Simulation summary

[r2SCAN+D3(BJ)-ATM] HfO2 (P42/nmc), Bi substituting for Hf, 1 in 16: energy of substitution = 8.9 eV
[PBEsol] Mg2YAg (Cmcm), Ti substituting for Y, 1 in 8: energy of substitution = 1.8 eV
[PBEsol] A15 Mo₃Ge (Pm3̄n), Li_Mo, on 1 of 24 sublattice sites: energy of substitution = 0.8 eV
[r2SCAN+rVV10] B4 Co3 Fe5 (Cm), Ni_Fe (site 4 of 5), on 1 of 15 sublattice sites (remark: doubtful: it includes the strain energy of another functional's geometry): energy of substitution = 0.0 eV
[r2SCAN] Cd2 S3 Te1 Zn2 (Pm), Al_Zn (next to 3 S and 1 Te), on 1 of 8 sublattice sites: energy of substitution = 0.8 eV
[SevenNet-l3i5 (machine-learned potential)] Mg2ScTi3S8 (R-3m), As substituting for S (next to 1 Mg and 3 Ti), 1 in 16: energy of substitution = 1.4 eV
[r2SCAN] ordered Si₀.₅Ge₀.₂₅Sn₀.₂₅ (P1), Sb_Sn (next to 4 Si), on 1 of 8 sublattice sites (remark: doubtful: it includes the strain energy of another functional's geometry): energy of substitution = 0.3 eV
[PET-OMat-S (machine-learned potential)] Ba1 Ga2 Pt1 (R3̄m), Y_Ba, on 1 of 8 sublattice sites: energy of substitution = 0.2 eV
[HSE06] Ga2AlN2P (P3m1), Sn substituting for Ga (next to 4 N), 1 in 8 (remark: doubtful: it includes the strain energy of another functional's geometry): energy of substitution = 2.5 eV
[PBEsol] F3 O3 V2 (P1), W_V (site 1 of 4), on 1 of 12 sublattice sites: energy of substitution = 0.9 eV
[r2SCAN-L] Ag1 S4 Zr2 (Fd3̄m), N_S, on 1 of 32 sublattice sites (remark: doubtful: it includes the strain energy of another functional's geometry): energy of substitution = 0.3 eV
[HSE06] Ba2NiOsO6 (Fm-3m), N substituting for O, 1 in 24 (remark: doubtful: it includes the strain energy of another functional's geometry): energy of substitution = 2.0 eV
[HSE06] rhombohedral BaBiO3 (R-3), Lu substituting for Ba, 1 in 6: energy of substitution = -1.3 eV
[PBEsol] corundum-type titanium(III) oxide, vanadium-on-Ti substitution, on 1 of 16 sublattice sites: energy of substitution = 1.5 eV
[HSE06] antiferrodistortive STO, Br_O (6-fold site), on 1 of 24 sublattice sites (remark: doubtful: it includes the strain energy of another functional's geometry): energy of substitution = 5.8 eV
[PBEsol] beta-Nb2C (P-31m), As substituting for Nb, 1 in 18: energy of substitution = 3.3 eV
[MS0] Ca1 Mg6 Y1 (P4/mmm), Li_Mg (site 1 of 2), on 1 of 24 sublattice sites (remark: doubtful: it includes the strain energy of another functional's geometry): energy of substitution = 0.2 eV
[PBEsol] Al3 As6 B1 Ga2 (Pm), In_Ga (site 2 of 2), on 1 of 4 sublattice sites: energy of substitution = 0.4 eV
[PBEsol] Mo1 O6 Ta1 V2 (P1), N_O (site 2 of 2), on 1 of 18 sublattice sites (remark: doubtful): energy of substitution = 2.2 eV
[HSE06] Sb1 Se2 Tl1 (P1), As_Se (site 2 of 4), on 1 of 24 sublattice sites: energy of substitution = 1.6 eV
[r2SCAN+rVV10] 2H-chromium disulfide, Al_Cr, on 1 of 8 sublattice sites (remark: doubtful: it relaxed to a cell whose proportions differ from the given one's by over 8%): energy of substitution = 1.3 eV
[r2SCAN+rVV10] full-Heusler FeCo₂Ga, Ag_Ga, on 1 of 8 sublattice sites: energy of substitution = 2.6 eV
[r2SCAN+D3(BJ)-ATM] Hf2 S8 Ti1 Zr1 (P1), N_S (site 8 of 8), on 1 of 16 sublattice sites (remark: doubtful): energy of substitution = 1.9 eV
[r2SCAN+D3(BJ)] Ti2GeO6 (P42/mnm), Hf substituting for Ti, 1 in 8 (remark: doubtful: it includes the strain energy of another functional's geometry): energy of substitution = -1.0 eV